r²SCAN gives the (100) facet of RuNi8 (I4/mmm) (11.2 Å thin film) a specific surface energy of 2.5 J m-2.

r2SCAN+D3(BJ)-ATM predicts that a neutral Se interstitial in HfZr4Se10 (C2/m) (30-atom cell, from the pure elements) has a defect formation energy of 1.5 eV.

revTPSS predicts that guanajuatite (Bi2Se3) (remark: doubtful: it includes the strain energy of another functional's geometry) has a formation enthalpy of -0.4 eV/atom. In experiments on Bi2Se3 (R-3m), the formation enthalpy is -33.5 kcal/mol (298 K, high-temperature calorimetry).

optB88-vdW gives the (010) facet of IrSnTe4 (C2/m) (6.1 Å thin film) a work function of 4.9 eV.

r²SCAN gives eta-AuSn4 (Ccce) a density of electronic states g(E) within roughly 0.2 eV on either side of the Fermi level of 0.404 states/eV per atom.

HISS gives Sc6MnAs2 (P-62m) a calculated electronic band gap of 0.0 eV.

r²SCAN gives VFePt2 (Pmmn) (remark: doubtful: it includes the strain energy of another functional's geometry) a formation enthalpy of -0.5 eV/atom.

PET-OMat-S (machine-learned potential) predicts that the (010) surface of Ba2IrPdIn4 (Amm2) (11.3 Å film) has a specific surface energy of 0.7 J m-2.